{"formula": "amorphous InGaZnO₄ quenched at 3 K/ps", "case": "Zn atom (neighbours O at 1.91, 1.99, 2.09 and 2.26 Å; H at 1.81 Å; nearest metal Zn at 2.81 Å; 1.81 Å from the defect) at an O vacancy holding one H (charge +1; as H on metal; the missing O was bonded to 2 In, 1 Ga and 1 Zn; nearest metals In at 2.1 Å, Zn at 2.2 Å, Ga at 2.2 Å, In at 2.8 Å and Ga at 3.3 Å)", "xc": "HSE06 ΔSCF on r2SCAN geometries", "remark": "not checked against measurements; a learned potential made the glass; includes a lasting rearrangement of the glass; without the cell's charged background, about 0.2 eV higher per unit of positive charge", "core-level Zn 2p binding-energy shift (relative to its element's mean in the defect-free film) [eV]": -0.06}